DFT results

crystal  symmetry  system  method  remark  result
amorphous 2:1:1 indium-gallium-zinc oxide  -  O atom (neighbours In at 2.09 Å (which has 5 O), In at 2.13 Å (4 O), In at 2.29 Å (6 O), In at 2.30 Å (6 O); 2.55 Å from the defect) at an O vacancy (charge +2; the missing O was bonded to 3 In; nearest metals In at 2.2 Å, In at 2.5 Å, Ga at 2.7 Å, Zn at 2.7 Å and Zn at 2.8 Å)  r²SCAN ΔSCF  not checked against measurements; a learned potential made the glass; includes a lasting rearrangement of the glass; without the cell's charged background, about 0.2 eV higher per unit of positive charge  core-level O 1s binding-energy shift (relative to its element's mean in the defect-free film) 0.58 eV
amorphous InGaZnO4 (cooled at 270 K/ps)  -  O atom (of a hydroxyl; neighbours Zn at 2.04 Å (which has 5 O), In at 2.22 Å (6 O); H at 0.972 Å; 0.97 Å from the defect) at interstitial H (charge +1; as a hydroxyl; nearest metals Zn at 2.5 Å, Ga at 2.6 Å, In at 2.6 Å, Zn at 2.9 Å and In at 3.1 Å)  LAK ΔSCF on r²SCAN geometries  a learned potential made the glass; without the cell's charged background, about 0.2 eV higher per unit of positive charge  core-level O 1s binding-energy shift (relative to its element's mean in the defect-free film) 1.02 eV
alpha-Al₂O₃  -  defect pair of a F dopant on an O site and H in an interstitial position (F_O–Hᵢ), charge -2, atom: O with 3 Al at 1.80 to 1.85 Å and 1 F at 2.29 Å, 2.3 Å from the defect  PBEsol ΔSCF on r²SCAN geometries  such values missed their lab check  core-level O 1s binding-energy shift (relative to the perfect crystal) -1.60 eV
Hf₀.₅Zr₀.₅O₂ (orthorhombic, (100) orientation) on Al₂O₃ (amorphous)  -  O atom (bonded to 3 Al at 1.73 to 1.95 Å; 4.5 Å into the amorphous Al2O3 from the interface) in a stack  r²SCAN ΔSCF on HSE06 geometries  atoms' shifts narrowly missed their lab check; one small model of the interface; the alloy is an ordered stand-in; includes this model's interface dipole  core-level O 1s binding-energy shift (relative to the mean line inside the orthorhombic Hf0.5Zr0.5O2) 0.84 eV
SiO₂ on (111)-oriented Si  -  O atom (bonded to 2 Si at 1.62 to 1.63 Å with an angle of 120°; 2.7 Å from the defect's centre; 5.8 Å into the amorphous SiO2 from the interface) at an O vacancy (charge 0; 5.1 Å into the amorphous SiO2 from the interface) in a stack  HSE06 ΔSCF  atoms' shifts narrowly missed their lab check; one small model of the interface  core-level O 1s binding-energy shift (relative to the mean line inside the amorphous SiO2 without the defect) -0.10 eV
In-Zn-O in the amorphous phase (In:Zn at. ratio 1:1)  -  O atom (neighbours Zn at 2.03 Å (which has 4 O), Zn at 2.07 Å (4 O), In at 2.10 Å (5 O), In at 2.18 Å (6 O); 2.52 Å from the defect) at an O vacancy holding one H (charge -1; as H on metal; the missing O was bonded to 2 In and 1 Zn; nearest metals In at 1.9 Å, Zn at 2.1 Å, In at 2.2 Å, In at 3.2 Å and Zn at 3.6 Å)  HSE06 ΔSCF on r²SCAN geometries  not checked against measurements; a learned potential made the glass; the structure isn't a minimum in HSE06; it may ionize in a larger cell; metals trap two of the electrons, and in HSE06 such forms are almost never as stable as charge +1; without the cell's charged background, about 0.2 eV higher per unit of positive charge  core-level O 1s binding-energy shift (relative to its element's mean in the defect-free film) -0.09 eV
Al-doped HfO₂/SiO₂ gate stack on Si(001)  -  O atom (bonded to 2 Si at 1.62 Å with an angle of 152°; 3.3 Å from the defect's centre; 1.0 Å into the amorphous SiO2 from the Si/SiO2 interface at the channel's upper face) at a Si dangling bond (backed by three Si) (charge +1; 1.0 Å into the Si from the Si/SiO2 interface at the channel's upper face) in a stack  PBEsol ΔSCF on HSE06 geometries  atoms' shifts narrowly missed their lab check; one small model of the interface  core-level O 1s binding-energy shift (relative to the mean line inside the amorphous SiO2 on the channel's upper face without the defect) -0.68 eV; initial-state part of the O 1s shift (relative to the mean line inside the amorphous SiO2 on the channel's upper face without the defect) 0.36 eV; final-state (screening) part of the O 1s shift (relative to the mean line inside the amorphous SiO2 on the channel's upper face without the defect) -1.04 eV
quartz (SiO₂)  P3₂21  defect pair of a C dopant on an O site and Na in an interstitial position (C_O–Naᵢ), charge -1, atom: O with 1 Si at 1.55 Å and 1 Na at 2.17 Å, 1.8 Å from the defect  PBEsol ΔSCF on r²SCAN geometries  such values missed their lab check  core-level O 1s binding-energy shift (relative to the perfect crystal) -4.19 eV
baddeleyite-type HfO₂  -  Ca dopant on a Hf site (Ca_Hf), charge -2, atom: O with 2 Hf at 1.96 to 2.04 Å and 1 Ca at 2.21 Å, 2.2 Å from the defect  r²SCAN ΔSCF  such values missed their lab check  core-level O 1s binding-energy shift (relative to the same site in the perfect crystal) -1.04 eV; core-level O 1s binding-energy shift (relative to the mean over O's sites in the perfect crystal) -1.29 eV; initial-state part of the O 1s shift (relative to the same site in the perfect crystal) -1.06 eV; final-state (screening) part of the O 1s shift (relative to the same site in the perfect crystal) 0.02 eV
amorphous Al2O3 on amorphous In3GaZn2O8  -  O atom (bonded to 2 Al at 1.87 to 1.94 Å, 1 Zn at 2.04 Å and 1 In at 2.35 Å; 0.2 Å into the amorphous In3GaZn2O8 from the interface) in a stack  HSE06 ΔSCF  atoms' shifts narrowly missed their lab check; one small model of the interface  core-level O 1s binding-energy shift (relative to the mean line inside the amorphous In3GaZn2O8) 0.92 eV
amorphous 3:1:2 indium-gallium-zinc oxide  -  O atom (of a hydroxyl; neighbours Ga at 1.94 Å (which has 5 O), In at 2.26 Å (7 O); H at 0.975 Å; 0.97 Å from the defect) at interstitial H (charge -1; as a hydroxyl; nearest metals Ga at 2.4 Å, In at 2.6 Å, Zn at 2.7 Å, In at 2.7 Å and In at 2.9 Å)  HSE06 ΔSCF on r²SCAN geometries  a learned potential made the glass; metals trap two of the electrons, and in HSE06 such forms are almost never as stable as charge +1; includes a lasting rearrangement of the glass; without the cell's charged background, about 0.2 eV higher per unit of positive charge  core-level O 1s binding-energy shift (relative to its element's mean in the defect-free film) 1.42 eV
TiN(001)/m-HfO₂(010)/TiN(001) stack with 7.5 extra O atoms per nm²  -  O atom (bonded to 1 Al at 1.87 Å and 3 Hf at 2.18 to 2.21 Å; bonded to the added Al; 4.4 Å into the monoclinic HfO2(010) from the electrode's outer plane) at Al on Hf's site (3.4 Å into the monoclinic HfO2(010) from the electrode's outer plane) in a stack  LAK ΔSCF on r²SCAN geometries  atoms' shifts narrowly missed their lab check; one small model of the interface  core-level O 1s binding-energy shift (relative to the same atom without the defect) 0.56 eV
Si(100)-(2×1) with every dimer capped by one OH and one H, the OH groups aligned on one side of the row  -  O atom (in OH; bonded to H, and to Si of the surface; accepting an H bond from O) of reacted H2O2 (split into 2 × OH (on Si)), θ = 0.85 nm⁻²  HSE06 ΔSCF on r²SCAN+rVV10 geometries  not checked against measurements; other products may be lower  core-level O 1s binding-energy shift (relative to O bonded to H and O in gaseous H2O2) -3.69 eV
clean (110)-oriented NiAl surface  -  O atom (bonded to H and C, and to Al of the surface) of intact adsorbed EtOH, θ = 1.08 nm⁻²  r²SCAN ΔSCF on r²SCAN+rVV10 geometries  not checked against measurements  core-level O 1s binding-energy shift (relative to O bonded to H and C in gaseous EtOH, after adding the adsorbate-free surface's work function) -0.03 eV; initial-state part of the O 1s shift (relative to O bonded to H and C in gaseous EtOH, after adding the adsorbate-free surface's work function) 2.95 eV; final-state (screening) part of the O 1s shift (relative to O bonded to H and C in gaseous EtOH, after adding the adsorbate-free surface's work function) -2.98 eV
amorphous 2:2:1 indium-gallium-zinc oxide  -  O atom (neighbours In at 2.02 Å (which has 5 O), In at 2.06 Å (5 O), In at 2.32 Å (6 O)), no defects, quench #3  LAK ΔSCF on r²SCAN geometries  not checked against measurements; a learned potential made the glass  core-level O 1s binding-energy shift (relative to its element's mean in the defect-free film) -0.14 eV
(0001) GaN capped with Al₂O₃  -  O atom (bonded to 3 Al at 1.76 to 1.85 Å; 5.2 Å into the amorphous Al2O3 from the interface at the Ga face (0001) of GaN) in a stack  HSE06 ΔSCF  atoms' shifts narrowly missed their lab check; one small model of the interface; the glass has partly ordered  core-level O 1s binding-energy shift (relative to the mean line inside the amorphous Al2O3) -0.07 eV
ordered Hf₀.₅Zr₀.₅O₂  Pc  defect pair of a F dopant on an O site and a Zr vacancy defect (F_O–Vac_Zr), polar orthorhombic phase, Hf and Zr in alternate (001) planes, charge -1, on the O site with 2 Hf at 2.04 to 2.13 Å and 1 Zr at 2.17 Å, atom: O with 1 O at 1.49 Å and 1 Hf at 2.12 Å, 1.7 Å from the defect  r²SCAN ΔSCF  such values missed their lab check  core-level O 1s binding-energy shift (relative to the same site in the perfect crystal) 1.32 eV; core-level O 1s binding-energy shift (relative to the mean over O's sites in the perfect crystal) 1.10 eV; initial-state part of the O 1s shift (relative to the same site in the perfect crystal) 1.08 eV; final-state (screening) part of the O 1s shift (relative to the same site in the perfect crystal) 0.24 eV